We ran r2SCAN + transition-state theory with a kT/h prefactor on an ordinary Al–O bond near the interface between the Al2SiO5 film and the GaN(0001) surface (1.4 Å into the amorphous Al2SiO5 from interface 1, the Ga face, (0001), of GaN against Al2SiO5, total charge 0, reaction: Al-O + H2 → Al-H + H-O) (remark: one path at one site in one model; the bonds that change differ from those named; not checked against measurements) and found that its log10 of the zero-point-corrected forward rate per second (at 125 °C) is -19.4, its log10 of the zero-point-corrected forward rate per second (at 400 °C) is -6.0, its log10 of the zero-point-corrected reverse rate per second (at 125 °C) is 7.5 and its log10 of the zero-point-corrected reverse rate per second (at 400 °C) is 10.0.

We ran LC-ωPBE-D3(BJ)/SMD//B3LYP-D4 with no outer waters on the reaction [Ba(H2O)9]²⁺ + NH3 ⇌ [Ba(NH3)(H2O)8]²⁺ + H2O in aqueous solution (remark: the same calculation in ωB97M-V/SMD missed its lab check; the method's mean absolute error on like measurements is 10.4 log units) and found that its log10 of the binding constant at 25 °C is 0.1.

When Mn diffusion along the (11-22)[1-100] symmetric tilt grain boundary in hcp Ru is calculated with r2SCAN (remark: this method missed its lab check), the migration barrier of the pair of substitutional Mn and a vacancy on Ru sites (along [1-100]) is 1.96 eV, the migration barrier of the pair of substitutional Mn and a vacancy on Ru sites (along [11-2-3]) is 1.27 eV, the migration barrier of the Mn interstitial or interstitialcy (along [1-100]) is 2.50 eV and the migration barrier of the Mn interstitial or interstitialcy (along [11-2-3]) is 2.29 eV.

We ran r2SCAN on Zr interstitial at the 90° Shockley partial dislocation in Si in No. 227 (Burgers vector 1/6⟨112⟩, line along ⟨110⟩, glide plane (111), core structure: glide set, with the double-period reconstruction, one defect per 15.4 Å of line) (remark: this method missed its lab check) and found that its binding energy to the dislocation (positive if they attract, Fermi level 0.07 eV above the valence band) is 0.96 eV and its binding energy to the dislocation (positive if they attract, Fermi level 0.59 eV above the valence band) is 1.17 eV.

When cubic SiC (3C, F-43m) with 6.25% of the silicon atoms replaced by beryllium (3.0×10²¹ cm⁻³) (ordered neutral dopants, r2SCAN lattice parameters of the pristine host, site symmetry -43m, spin-orbit coupling neglected) is calculated with r2SCAN (remark: not checked against measurements; another form is close in energy, and other methods may prefer it; the band is ill-defined at some k-points), the spectral weight kept by the unfolded band (at the Fermi surface) is 65 %, the share of the band on Be (at the Fermi surface) is 4.4 % and the share of the band on the replaced atom before doping (at the Fermi surface) is 1.8 %.

We ran r2SCAN+rVV10 on a shorted FeCAP made of (001)-oriented Pca21 ZrO2 and (111)-oriented, zirconium-terminated ZrN electrodes (8 cation layers, rock-salt ZrN strained to match the film, abrupt interfaces, single domain, polarization referenced to cubic fluorite) (remark: this method missed its lab check; the electrode is strained by up to 6.2%; a band edge is near the Fermi level in r2SCAN+rVV10, so carriers may spill into the film; electrons in the film probably pin an interface's barrier; includes any change in the interface's bonding) and found that its change in the electron barrier on polarization switching (pointing away from the electrode minus toward it) is 0.62 eV.

When gaseous Ir(hfac)(CO)2 (name: dicarbonyl(hexafluoroacetylacetonato)iridium) is calculated with G0W0@ωB97X-D3(BJ)//ωB97X-D3(BJ) (remark: not checked against measurements), the binding energy of occupied level 1 (counted from the highest, with levels of like energy grouped) is 8.9 eV, the binding energy of occupied level 2 (counted from the highest, with levels of like energy grouped) is 9.6 eV, the binding energy of occupied level 3 (counted from the highest, with levels of like energy grouped) is 9.8 eV, the binding energy of occupied level 4 (counted from the highest, with levels of like energy grouped) is 10.6 eV, the binding energy of occupied level 5 (counted from the highest, with levels of like energy grouped) is 10.8 eV and the binding energy of occupied level 6 (counted from the highest, with levels of like energy grouped) is 11.9 eV.

We ran rev-vdW-DF2 on the elementary step CH3CH(CH3)O* → CH3CH(CH2)O* + H* at the Si/Ti-terminated (0001) surface of Ti5Si3 (remark: not checked against measurements; the program warned about an electronic state) and found that its reaction energy (each species adsorbed separately) is -0.63 eV.

We ran r2SCAN on polar orthorhombic (Pca21) ZrO2 with Sc on 6.25% of the cation sites and W on 3.12% of the cation sites (stress-free, one quasi-random Zr29Sc2WO64 cell, uniform polarization reversal with the polar and spacer layers swapping roles) (remark: the same calculation in r2SCAN+rVV10 missed its lab check; another path to the same state is lower; real films switch at far lower fields) and found that its intrinsic coercive field from the path's steepest slope (forward) is 10.8 MV/cm and its intrinsic coercive field from the path's steepest slope (backward) is 9.8 MV/cm.

When the F dopant at the O site of amorphous Ga-Zn-O with cation ratio Ga:Zn = 2:1 is calculated with HISS (remark: a learned potential made the glass; not checked against measurements), the standard deviation over sites of the Fermi level, counted upwards from the conduction band minimum, at which the ion takes two electrons and parts into a neutral O vacancy and a distant ion (charge +1) is 0.24 eV.

When a V(O)-Al(Y) pair in bixbyite Y2O3 (charge +1, C1 symmetry, local vibrational mode: the only one, mainly a stretch of O-Al) is calculated with HSE06 at r2SCAN's lattice (remark: its lab check passed, but had no case like this; may lie within the host's longitudinal optical band), the harmonic wavenumber is 641 cm-1.

We ran r2SCAN molecular dynamics on one impact of a neutral 50 eV Kr atom on uncovered (-111) face of HfO2 in the monoclinic phase (θ = 0°, aim point 0.1 Å from the topmost Hf atom, impact parameters 1.69 Å to O at the top and 0.10 Å to Hf at 0.9 Å below the top, T = 0 K, at peak force on the projectile) (remark: one trajectory, not a mean) and found that its force on the projectile is 120.5 eV/Å, its distance from the projectile to the nearest Hf atom is 1.51 Å, its depth of the projectile (below the host's highest atom, negative above it) is -0.50 Å and its kinetic energy of the projectile is 3.43 eV.